* C13H14BN3O (space group P1): r2SCAN+rVV10 mh* at 18° from [11−1] 18 m0
* low-temperature libethenite (basic copper phosphate): DFT-r2SCAN mh* (∥ c) 4.2 m0, b-axis hole mass mh,b 8.0 m0, mh* normal to the bc plane 12 m0
* sodium platinum carbide (Na2PtC2) (space group P-3m1): DFT-r2SCAN hole effective mass mh* in the (001) plane 9.3 m0, mh* (∥ c) 0.18 m0
* CaCo2Mn4O12 (space group P1): r2SCAN+U+rVV10 mh* normal to the bc plane 2.8 m0, b-axis hole mass mh,b 3.2 m0
* C24H18N4 (space group P-1): r2SCAN+rVV10 effective mass of holes at 20° to the bc-plane normal 8.7 m0, mh* at 7° from [1−1−1] 12 m0
* stannous tungstate (SnWO4) (space group P2/c): DFT-r2SCAN mh* at 18° from [101] 0.51 m0, b-axis hole mass mh,b 0.66 m0, mh* at 18° from [10−1] 3.7 m0
* RbPCl4 (space group C2/m): r2SCAN+rVV10 b-axis hole mass mh,b 1.0 m0, a-axis hole mass mh,a 7.0 m0
* calcium magnesium manganese oxide (CaMg6MnO8) (space group P4/mmm): r2SCAN+U hole effective mass mh* in the (001) plane 1.7 m0
* NaUSb2S6 (space group R3): r2SCAN+rVV10 hole effective mass mh* in the (001) plane 14 m0, mh* (∥ c) 50 m0
* manganese(II) tungstate (MnWO4) (space group Cmcm): r2SCAN+U mh* (∥ c) 10 m0, b-axis hole mass mh,b 10 m0, a-axis hole mass mh,a 20 m0
* La4MnOSe6 (space group P63mc): DFT-r2SCAN hole effective mass mh* in the (001) plane 1.5 m0, mh* (∥ c) 1.4 m0
* NdDy3S6 (space group P21/m): DFT-r2SCAN mh* at 3° from [10−1] 0.35 m0, b-axis hole mass mh,b 1.4 m0, mh* at 4° from [101] 2.0 m0
* AgBiSF2 (space group Cmcm): DFT-r2SCAN mh* (∥ c) 1.0 m0, a-axis hole mass mh,a 1.2 m0
* RaSr3Br8 (space group I4/mmm): r2SCAN+rVV10 hole effective mass mh* in the (001) plane 1.1 m0, mh* (∥ c) 0.86 m0
* AgZrTeO6 (space group C2/c): DFT-r2SCAN mh* at 15° from [101] 1.4 m0, b-axis hole mass mh,b 4.5 m0, mh* at 18° from [10−1] 5.4 m0
* Sr2NbMoO6 (space group C2/m): r2SCAN+U mh* normal to the bc plane 1.6 m0, mh* (∥ c) 3.4 m0, b-axis hole mass mh,b 3.5 m0
* ordered KZnAs0.5P0.5 (space group P-6m2): r2SCAN+rVV10 hole effective mass mh* in the (001) plane 0.29 m0
* LiCuCO3 (space group Ibca): DFT-r2SCAN b-axis hole mass mh,b 1.2 m0, a-axis hole mass mh,a 8.3 m0
* Tl2SiS3 (space group C2/m): r2SCAN+rVV10 b-axis hole mass mh,b 0.37 m0, hole band mass in a direction inclined at 10° to [001] 1.1 m0, effective mass of holes at 10° to the bc-plane normal 2.2 m0
* cesium thorium bromide (Cs2ThBr8) (space group C2/m): r2SCAN+rVV10 b-axis hole mass mh,b 0.92 m0, mh* at 3° from [10−1] 12 m0, mh* at 22° from [101] 28 m0
* cesium lead cobalt chloride (CsPbCoCl5) (space group C2/c): r2SCAN+U+rVV10 mh* (∥ c) 0.76 m0, b-axis hole mass mh,b 5.2 m0, mh* normal to the bc plane 13 m0
* radium strontium chloride (RaSr4Cl10) (space group R-3m): r2SCAN+rVV10 hole effective mass mh* in the (001) plane 2.0 m0, mh* (∥ c) 5.4 m0
* LaInTe2 (space group Amm2): r2SCAN+rVV10 a-axis hole mass mh,a 0.19 m0, b-axis hole mass mh,b 0.23 m0, mh* (∥ c) 3.9 m0
* zinc manganese chromium selenide (Zn3MnCr8Se16) (space group R3m): DFT-r2SCAN hole effective mass mh* in the (001) plane 2.2 m0, mh* (∥ c) 4.5 m0